Compound & Space group & System & measured & Functional & Remark & Result \\
\hline
Pt2SnO6 & - & two-dimensional crystal & - & DFT (r2SCAN) & - & electron affinity 5.2 eV \\
Ag2ThBa2Se5 (010) surface & C2/m & 8.7 Å slab & - & MS1 & - & electron affinity 3.0 eV \\
Al3Cu2Sr4 (110) surface & C2/m & 15.5 Å slab & - & DFT (r2SCAN) & - & density of states within about 0.2 eV of the Fermi level 0.659 states/eV per atom \\
IrMgRbCl6 & P312 & - & - & DFT (r2SCAN) & - & lattice constant a 6.290 Å; lattice constant c 7.460 Å \\
CuAsTe3 & Cmc21 & (110) surface, 12.4 Å film & - & optPBE-vdW & - & ionization potential 4.6 eV \\
InPt8 (100) surface & I4/mmm & 8.4 Å slab & - & hybrid DFT (HSE06) & - & calculated band gap 0.0 eV \\
Bi5SbTe9 & P3m1 & substitutional Sn impurity at the Bi site (Sn(Bi)) (site 4 of 5), site fraction 1/15 & - & r²SCAN+D3(BJ)-ATM & - & substitution energy 0.3 eV \\
Ti4SrBa5O14 & Amm2 & - & - & DFT (PBEsol) & - & volume 14 Å³/atom \\
Sn2GeSi11 & P1 & substitutional As impurity at the Sn site (As(Sn)) (next to 2 Si and 2 Sn), site fraction 1/4 & - & GAM & - & density of states within about 0.4 eV of the Fermi level 0.197 states/eV per atom \\
AuAg3K4C8 & Fmmm & - & - & DFT (r2SCAN) & - & hole mass (harmonic mean over directions) 1.924 m_e; energy of mixing from KAgC2 and KAuC2 in the P42/mmc structure -0.468 meV/atom \\
Ta2Pt & I4/mmm & (001) surface, 12.7 Å film & - & TM & doubtful: it includes the strain energy of another functional's geometry & surface energy 3.8 J/m2 \\
LuGaO3 & Cmcm & - & - & DFT (r2SCAN) & - & formation energy -3.0 eV/atom \\
Sn3TiS8 & P3m1 & substitutional Sb impurity at the S site (Sb(S)) (site 7 of 8), site fraction 1/24 & - & DFT (LDA) & doubtful: it includes the strain energy of another functional's geometry & substitution energy 2.1 eV \\
TiMgO3 (100) surface & P-1 & 15.1 Å slab & bulk TiMgO3 (geikielite, R-3): band gap = 3.7 eV & HISS & - & calculated band gap 6.0 eV \\
CoNi2Cu & P4/mmm & (110) surface, 7.0 Å film & - & DFT (PBEsol) & - & work function 4.9 eV \\
Ir2Ti & C2/m & substitutional Fe impurity at the Ir site (Fe(Ir)) (next to 7 Ir and 5 Ti), site fraction 1/24 & - & r²SCAN+rVV10 & doubtful: it includes the strain energy of another functional's geometry & substitution energy 1.1 eV \\